Simulation summary

Q: What does vdW-DF2 give for Sb(S) (site 2 of 10) in AgZn3InS5 [P1, #1] (1 in 20)?
A: The net magnetic moment of the simulation cell (spin only) is 1 μB and the highest spin moment of any atom is 0.230 μB.

Task: estimate the DFT-PBEsol result for V(In)⁰ (site 2 of 5) in In5Al3As8 [Pm, #6] (32-atom cell) (remark: doubtful: the moment doesn't fit the electron count, so bands are partly filled on this k-mesh).
Answer: net magnetic moment of the simulation cell (spin only) 0.763 μB and highest spin moment of any atom 0.207 μB

Q: What does N12 give for Mn(Zr) in ZrGeO4 [C2/c, #15] (1 in 4)?
A: The net magnetic moment of the simulation cell (spin only) is 3 μB and the highest spin moment of any atom is 2.743 μB.

Task: estimate the DFT-HSE06 result for Na(Pd)⁰ in NaLuPd6O8 [Pm-3, #200] (32-atom cell) (remark: doubtful).
Answer: net magnetic moment of the simulation cell (spin only) 0.000 μB and highest spin moment of any atom 0.000 μB

Task: estimate the vdW-DF-C09 result for a neutral N vacancy in BaLaNO [Pmc21] (32-atom cell).
Answer: net magnetic moment of the simulation cell (spin only) 1 μB and highest spin moment of any atom 0.135 μB

Task: estimate the r2SCAN+rVV10 result for Ni substituting for Ga (6-fold site) in beta-Ga2O3 [C2/m] (8.33% Ni).
Answer: net magnetic moment of the simulation cell (spin only) 1 μB and highest spin moment of any atom 0.869 μB

Q: What does PBEsol+SOC give for Bi substituting for Se (4-fold site) in CaY2Se4 [P2/m] (1 in 16) (remark: doubtful)?
A: The net magnetic moment of the simulation cell (spin only) is 0.493 μB, the highest spin moment of any atom is 0.144 μB and the largest magnitude of the atomic orbital moment μ_L is 0.034 μB.

Task: estimate the TASK result for Pt(Cd) in CdTe (1 in 16) (remark: doubtful).
Answer: net magnetic moment of the simulation cell (spin only) 2 μB and highest spin moment of any atom 0.732 μB

Q: What does DD-r2SCANH give for C substituting for As (site 1 of 2) in CaAsSe3 [P1] (1 in 6)?
A: The net magnetic moment of the simulation cell (spin only) is 1 μB and the highest spin moment of any atom is 0.277 μB.

Task: estimate the DFT-r2SCAN result for a neutral Os-on-I antisite (site 4 of 5) in La6OsI10 [P-1] (34-atom cell).
Answer: net magnetic moment of the simulation cell (spin only) 1 μB and highest spin moment of any atom 0.076 μB

Q: What does r2SCAN+rVV10 give for W(V) in NiVO4 [Imma, #74] (1 in 6)?
A: The net magnetic moment of the simulation cell (spin only) is 7 μB and the highest spin moment of any atom is 1.168 μB.

Q: What does r2SCAN+D3(BJ) give for Br(Se) (site 2 of 5) in Ga7AlTe3Se5 [P3m1, #156] (1 in 15) (remark: doubtful)?
A: The net magnetic moment of the simulation cell (spin only) is 0.250 μB and the highest spin moment of any atom is 0.022 μB.